compound & space group & case & functional & result \\
\hline
NiAsO$_4$ & I4$_1$md, #109 & - & WC & net magnetization 0.17 μ_B/atom \\
BaHBrCl & Pm, #6 & - & DSH & computed energy gap 7.85 eV \\
CoNi$_2$Cu(11-20) & R-3m, #166 & 4.9 Å thick film & PBEsol & E$_{surf}$ 2.56 J/m² \\
Sn$_7$Ge$_9$ & Cm, #8 & neutral Sn-site vacancy (site 4 of 7), 48-atom simulation cell & LDA & computed HOMO-LUMO gap 0.000 eV \\